[rVV10] TaWSe3S [Pm], -0.75% biaxial strain in the (001) plane: lowest optical-branch frequency at the BZ center (negative for an imaginary mode) = 57.94 cm^-1
[DFT-HSE06] RuNbSi [P-6m2], in the unit cell of NbRuGe: lowest optical-branch frequency at the BZ center (negative for an imaginary mode) = 128.9 cm^-1
[DFT-r2SCAN] CaAg4P2 [R-3m]: lowest optical-branch frequency at the BZ center (negative for an imaginary mode) = 48.72 cm^-1
[DFT-r2SCAN] Co2Al3 [P-3m1]: lowest optical-branch frequency at the BZ center (negative for an imaginary mode) = 207.2 cm^-1
[DFT-r2SCAN] Pd8Te [I4/mmm], uniaxial [001] strain of +2%: lowest optical-branch frequency at the BZ center (negative for an imaginary mode) = 55.18 cm^-1
[DFT-PBEsol] Zr2MoPd [P4/mmm]: lowest optical-branch frequency at the BZ center (negative for an imaginary mode) = 96.92 cm^-1
[PET-OMAD-S (machine-learned potential)] AuGeSiP3 [Cm] (remark: metallic, and in good metals electrons carry most of the heat; the lattice part leaves out scattering by electrons, so may be too high): lowest optical-branch frequency at the BZ center (negative for an imaginary mode) = 64.03 cm^-1, Tr(κL)/3 at 300 K = 7.483 W/m-K, average lattice thermal conductivity of the isotopically pure crystal at 300 K = 7.582 W/m-K
[DFT (LDA)] BaCaNi [P21/m]: lowest optical-branch frequency at the BZ center (negative for an imaginary mode) = 52.83 cm^-1